Simulation summary

## In3PAsSb (No. 115), neutral In-on-As antisite defect, 24-atom cell, chemical potentials of the pure elements
LDA results
remark: doubtful: it includes the strain energy of another functional's geometry
defect formation enthalpy ΔH_f: 1.53 eV

## Al3Co3Ti2 (No. 99), neutral Al monovacancy (12-fold site), 32-atom cell, chemical potentials of the pure elements
r2SCAN-L results
remark: doubtful: it includes the strain energy of another functional's geometry
defect formation enthalpy ΔH_f: 2.11 eV

## SnYMg14 (No. 187), neutral interstitial H, 32-atom cell, chemical potentials of the pure elements
HSE06 results
remark: doubtful: it includes the strain energy of another functional's geometry
defect formation enthalpy ΔH_f: -0.32 eV

## double perovskite BiNaCs2F6, neutral F monovacancy, 30-atom cell, chemical potentials of the pure elements
r2SCAN results
defect formation enthalpy ΔH_f: 5.33 eV

## Hf4O (No. 148), neutral Hf monovacancy (13-fold site), 30-atom supercell, O-rich conditions
TM results
remark: doubtful: it includes the strain energy of another functional's geometry
defect formation enthalpy ΔH_f: 2.01 eV

## BSe, neutral Se monovacancy in a sheet, 36-atom supercell, B-rich conditions
PBEsol results
defect formation enthalpy ΔH_f: 3.79 eV

## Al2Ga5ScN8 (No. 8), neutral N monovacancy (site 1 of 8), 32-atom cell, chemical potentials of the pure elements
HSE06 results
remark: doubtful: it includes the strain energy of another functional's geometry
defect formation enthalpy ΔH_f: 4.56 eV

## CuAgHf2 (No. 99), neutral Cu monovacancy, 32-atom cell, chemical potentials of the pure elements
r2SCAN results
defect formation enthalpy ΔH_f: 1.10 eV

## Ti5Ge3 (No. 69), neutral Ge monovacancy (9-fold site), 32-atom supercell, Ti-rich conditions
LDA results
remark: doubtful: it includes the strain energy of another functional's geometry
defect formation enthalpy ΔH_f: 1.57 eV

## TiZrAs2 (No. 160), neutral Ti monovacancy, 28-atom cell, chemical potentials of the pure elements
PBEsol results
defect formation enthalpy ΔH_f: 2.70 eV

## CdHg3Zn4S8 (P3m1), neutral Zn vacancy (site 4 of 4), 48-atom cell, from the pure elements
r2SCAN+D4 results
remark: doubtful: it includes the strain energy of another functional's geometry
defect formation enthalpy ΔH_f: 4.23 eV

## Al4CuNi2Pt (No. 47), neutral Cu-on-Ni antisite defect (site 2 of 2), 32-atom cell, chemical potentials of the pure elements
HSE06 results
remark: doubtful: it includes the strain energy of another functional's geometry
defect formation enthalpy ΔH_f: 1.01 eV

## Cd6S5Se (No. 5), neutral Cd monovacancy (site 2 of 3), 36-atom cell, chemical potentials of the pure elements
PBEsol results
remark: doubtful: it relaxed to a cell whose proportions differ from the given one's by over 8%
defect formation enthalpy ΔH_f: 3.94 eV

## KBaTa2O6 (Fm-3m), neutral N interstitial, 30-atom cell, from the pure elements
r2SCAN+SOC results
remark: doubtful: it includes the strain energy of another functional's geometry
defect formation enthalpy ΔH_f: 3.22 eV

## VW (Pm-3m), neutral B interstitial, 32-atom cell, W-rich
PET-OMAD-S (machine-learned potential) results
defect formation enthalpy ΔH_f: 0.84 eV

## MoW4Ta3 (No. 146), neutral W-on-Ta antisite defect, 32-atom cell, chemical potentials of the pure elements
HSE06 results
remark: doubtful: it includes the strain energy of another functional's geometry
defect formation enthalpy ΔH_f: 0.23 eV

## YMnRuC2 (I-4m2), neutral Ru vacancy, 25-atom cell, from the pure elements
r2SCAN results
remark: doubtful: it relaxed to a cell whose proportions differ from the given one's by over 8%
defect formation enthalpy ΔH_f: 1.24 eV

## Cd2Rb2OSe2 (No. 12), neutral O monovacancy, 28-atom cell, chemical potentials of the pure elements
r2SCAN+rVV10 results
remark: doubtful: it includes the strain energy of another functional's geometry
defect formation enthalpy ΔH_f: 3.00 eV

## ZnBeSe2 (No. 26), neutral Zn-on-Be antisite defect, 32-atom cell, chemical potentials of the pure elements
rVV10 results
remark: doubtful: it includes the strain energy of another functional's geometry
defect formation enthalpy ΔH_f: 0.39 eV

## Cu8PdSc3 (No. 156), neutral Sc monovacancy (next to 12 Cu, 1 Pd and 3 Sc), 36-atom cell, chemical potentials of the pure elements
optPBE-vdW results
remark: doubtful: it includes the strain energy of another functional's geometry
defect formation enthalpy ΔH_f: 2.00 eV

## SnLi2S3 (No. 15), neutral Sn monovacancy (site 2 of 2), 24-atom cell, chemical potentials of the pure elements
BEEF-vdW results
remark: doubtful: it includes the strain energy of another functional's geometry
defect formation enthalpy ΔH_f: 5.80 eV

## Sn2CdBeAs4 (No. 121), neutral Be monovacancy, 32-atom cell, chemical potentials of the pure elements
r2SCAN results
defect formation enthalpy ΔH_f: 2.25 eV

## ReCs3O5 (No. 63), neutral O monovacancy (site 2 of 3), 36-atom cell, chemical potentials of the pure elements
PBEsol results
defect formation enthalpy ΔH_f: 3.35 eV

## LaNa2KCl6 (No. 146), neutral La-on-Na antisite defect (site 1 of 2), 30-atom cell, chemical potentials of the pure elements
PBEsol results
defect formation enthalpy ΔH_f: 1.32 eV